Calculated properties

gas-phase DEA reaction e⁻ + BeI → Be + I⁻; CCSD(T)//ωB97X-D3(BJ) (remark: not checked against measurements); thermochemical threshold energy at 0 K: -0.77 eV
the gas-phase dissociative electron attachment e⁻ + Mo(Me-amd) → Mo + Me-amd⁻, Me-amd: N,N'-dimethylacetamidinato; B2GP-PLYP-D3(BJ)//ωB97X-D3(BJ) (remark: not checked against measurements); thermochemical threshold energy at 0 K: 1.12 eV
gas-phase ion-pair formation e⁻ + NEtMe2 → NMe2⁻ + C2H5⁺ + e⁻, parent molecule: ethyldimethylamine; ωB97M-V//ωB97X-D3(BJ) (remark: not checked against measurements); thermochemical threshold energy at 0 K: 10.78 eV
electron-induced heterolysis Ta(NH$_{2}$)$_{5}$ → Ta(NH$_{2}$)$_{4}$⁺ + NH$_{2}$⁻ in the gas phase; r²SCAN-D4//ωB97X-D3(BJ) (remark: not checked against measurements); thermochemical threshold energy at 0 K: 7.84 eV
gas-phase electron-impact dissociative ionization e + PHCl → PCl⁺ + H + 2e; CCSD(T)//ωB97X-D3(BJ) (remark: not checked against measurements); thermochemical threshold energy at 0 K: 12.20 eV
ZrCl$_{3}$⁻ formation by electron attachment to gas-phase ZrFCl$_{3}$ with loss of a neutral fluorine atom; ωB97M-V//ωB97X-D3(BJ) (remark: not checked against measurements; a ground state's spin is unsure); thermochemical threshold energy at 0 K: 5.06 eV
the gas-phase dissociative electron attachment e⁻ + MoOCl(OEt) → MoOCl + OEt⁻; CCSD(T)//ωB97X-D3(BJ) (remark: not checked against measurements; some of this molecule's thresholds have a large triples correction); thermochemical threshold energy at 0 K: 2.52 eV
the gas-phase dissociative ionization e⁻ + WCl2(OH) → WCl(OH)⁺ + Cl + 2 e⁻; r²SCAN-D4//ωB97X-D3(BJ) (remark: not checked against measurements); thermochemical threshold energy at 0 K: 11.81 eV
gas-phase dissociative ionization e⁻ + SnMe3(tBu) → SnMe2(tBu)⁺ + CH3 + 2 e⁻; B2GP-PLYP-D3(BJ)//ωB97X-D3(BJ) (remark: not checked against measurements); thermochemical threshold energy at 0 K: 9.05 eV
gas-phase ion-pair formation e⁻ + ZrMeF3 → ZrF3⁺ + CH3⁻ + e⁻; PBE0-D3(BJ)//ωB97X-D3(BJ) (remark: not checked against measurements); thermochemical threshold energy at 0 K: 11.08 eV
gas-phase dissociative electron attachment e⁻ + PH2(OEt) → PH2⁻ + OEt; CCSD(T)//ωB97X-D3(BJ) (remark: not checked against measurements; a structure keeps a stray imaginary mode); thermochemical threshold energy at 0 K: 2.17 eV
electron ionization of gaseous B(SiH$_{3}$)$_{3}$ with neutral loss of B(SiH$_{3}$)$_{2}$ to leave SiH$_{3}$⁺ and 2 free electrons; B2GP-PLYP-D3(BJ)//ωB97X-D3(BJ) (remark: not checked against measurements); thermochemical threshold energy at 0 K: 11.46 eV
the gas-phase ion-pair formation e⁻ + GeH2(NH2)2 → GeH2(NH2)⁺ + NH2⁻ + e⁻; r²SCAN-D4//ωB97X-D3(BJ) (remark: not checked against measurements); thermochemical threshold energy at 0 K: 9.76 eV
gas-phase ion-pair formation e⁻ + SeMe(SH) → SeMe⁺ + SH⁻ + e⁻; r²SCAN-D4//ωB97X-D3(BJ) (remark: not checked against measurements); thermochemical threshold energy at 0 K: 8.98 eV
gas-phase ion-pair formation e⁻ + 1,3-C4H6 → C2H3⁺ + C2H3⁻ + e⁻, parent molecule: 1,3-butadiene; r²SCAN-D4//ωB97X-D3(BJ) (remark: not checked against measurements); thermochemical threshold energy at 0 K: 12.91 eV
gas-phase ion-pair formation e⁻ + MeOCH2CH2OMe → CH3OCH2CH2O⁺ (as loosely held pieces) + CH3⁻ + e⁻, parent molecule: 1,2-dimethoxyethane; r²SCAN-D4//ωB97X-D3(BJ) (remark: not checked against measurements); thermochemical threshold energy at 0 K: 9.36 eV
gas-phase dissociative ionization e⁻ + CuCp(py) → Cu(py) + Cp⁺ + 2 e⁻, py: pyridine; PBE0-D3(BJ)//ωB97X-D3(BJ) (remark: not checked against measurements); thermochemical threshold energy at 0 K: 11.44 eV
dissociative attachment process e + WI$_{5}$ → I⁻ + WI$_{4}$ in the gas phase; B2GP-PLYP-D3(BJ)//ωB97X-D3(BJ) (remark: not checked against measurements); thermochemical threshold energy at 0 K: -1.31 eV
the gas-phase dissociative electron attachment e⁻ + MoCl(CO)3 → Mo(CO)3⁻ + Cl; r²SCAN-D4//ωB97X-D3(BJ) (remark: not checked against measurements); thermochemical threshold energy at 0 K: 2.31 eV
gas-phase dissociative electron attachment e⁻ + MoOCl(OMe) → MoO(OMe) + Cl⁻; CCSD(T)//ωB97X-D3(BJ) (remark: not checked against measurements; some of this molecule's thresholds have a large triples correction); thermochemical threshold energy at 0 K: 0.74 eV
the gas-phase dissociative electron attachment e⁻ + CoCl2(PMe3) → CoCl(PMe3)⁻ + Cl; ωB97M-V//ωB97X-D3(BJ) (remark: not checked against measurements; a ground state's spin is unsure); thermochemical threshold energy at 0 K: 3.29 eV
dissociative attachment process e + MoO$_{2}$Cl$_{2}$(OH$_{2}$) → Cl⁻ + MoO$_{2}$Cl(OH$_{2}$) in the gas phase; ωB97M-V//ωB97X-D3(BJ) (remark: not checked against measurements); thermochemical threshold energy at 0 K: -0.17 eV
gas-phase dissociative electron attachment e⁻ + GeMe2(NH2)2 → GeMe(NH2)2⁻ + CH3; r²SCAN-D4//ωB97X-D3(BJ) (remark: not checked against measurements); thermochemical threshold energy at 0 K: 1.77 eV
gas-phase ion-pair formation e⁻ + EtPO3H2 → CH2P(O)(OH)2⁻ + CH3⁺ + e⁻, parent molecule: ethylphosphonic acid; PBE0-D3(BJ)//ωB97X-D3(BJ) (remark: not checked against measurements); thermochemical threshold energy at 0 K: 12.03 eV
ion-pair production in the gas phase (e + CF$_{3}$CH$_{2}$CH$_{3}$ → CH$_{3}$CHCF$_{3}$⁺ + H⁻ + e), parent molecule: 1,1,1-trifluoropropane; B2GP-PLYP-D3(BJ)//ωB97X-D3(BJ) (remark: not checked against measurements); thermochemical threshold energy at 0 K: 12.55 eV
gas-phase ion-pair formation e⁻ + Ge(OH)(hfac) → Ge(hfac)⁺ + OH⁻ + e⁻, hfac: hexafluoroacetylacetonato; r²SCAN-D4//ωB97X-D3(BJ) (remark: not checked against measurements); thermochemical threshold energy at 0 K: 9.32 eV
electron-impact cracking of SiCl$_{3}$(OSiH$_{3}$) gas to SiCl$_{3}$⁺ + SiH$_{3}$O + 2e⁻; B2GP-PLYP-D3(BJ)//ωB97X-D3(BJ) (remark: not checked against measurements); thermochemical threshold energy at 0 K: 13.65 eV
gas-phase dissociative ionization e⁻ + AsH(iPr) → As(iPr)⁺ + H + 2 e⁻; B2GP-PLYP-D3(BJ)//ωB97X-D3(BJ) (remark: not checked against measurements); thermochemical threshold energy at 0 K: 10.76 eV
gas-phase dissociative ionization e⁻ + SrCp2 → SrCp + Cp⁺ + 2 e⁻; r²SCAN-D4//ωB97X-D3(BJ) (remark: not checked against measurements); thermochemical threshold energy at 0 K: 11.88 eV
BH$_{2}$⁻ formation through loss of neutral H$_{2}$O in DEA to gaseous BH$_{2}$(OH$_{2}$); CCSD(T)//ωB97X-D3(BJ) (remark: not checked against measurements; a ground state's spin is unsure; the neutral has a lower form); thermochemical threshold energy at 0 K: 0.28 eV
gas-phase dissociative electron attachment e⁻ + SnMe3(NH2) → SnMe2(NH2)⁻ + CH3; r²SCAN-D4//ωB97X-D3(BJ) (remark: not checked against measurements); thermochemical threshold energy at 0 K: 1.00 eV
gas-phase electron-impact dissociative ionization e + PF$_{2}$Cl → PFCl⁺ + F + 2e; PBE0-D3(BJ)//ωB97X-D3(BJ) (remark: not checked against measurements); thermochemical threshold energy at 0 K: 13.95 eV